hexagonal Zr5Ge3(0001)/hexagonal TaB2(0001) junction | r2SCAN+rVV10 | work of separation per unit area: 4.18 J/m² | shortest nearest-neighbor distance across the interface: 2.70 angstrom | work function of Zr5Ge3 minus that of TaB2: -0.85 eV
Na(110)/litharge-structured SnO(001) interface | r2SCAN+rVV10 | equilibrium interface separation deq: 3.18 angstrom
film of monoclinic Cu2GeS3(010) on orthorhombic Ag2O3(010) | r2SCAN+rVV10 with HSE06 band edges | VBM of Cu2GeS3 relative to Ag2O3: 0.89 eV | CBM of Cu2GeS3 relative to Ag2O3: 0.42 eV
NiAs/H-terminated diamond(100) Schottky junction | r2SCAN | interfacial energy σ: 0.99 J/m²
cubic PbS(100)/orthorhombic InI(010) junction | r2SCAN+rVV10 | work of separation per unit area: 0.38 J/m² | shortest nearest-neighbor distance across the interface: 3.29 angstrom | interfacial dipole shift: -0.09 eV
β-Ga2O3/β-Al0.5In0.25Ga1.25O3 heterojunction (substrate: β-Ga2O3(010)) | a dielectric-dependent hybrid + spin-orbit coupling (remark: this method failed a lab check: barrier for holes) | VBM of β-Ga2O3 relative to β-Al0.5In0.25Ga1.25O3: -0.099 eV
tetragonal MoO2(100) on orthorhombic RuAl2(101) | r2SCAN+rVV10 with HSE06 band edges (remark: this method failed a lab check: a barrier's change between two metals on one substrate) | electron injection barrier: 0.73 eV | hole injection barrier: -0.14 eV
P4/nmm PrSF(001) on P-4m2 AlInAs2(100) [zincblende (110)] | r2SCAN+rVV10 with HSE06 band edges (remark: 4f levels left out) | VBM of PrSF relative to AlInAs2: -2.14 eV | CBM of PrSF relative to AlInAs2: -1.47 eV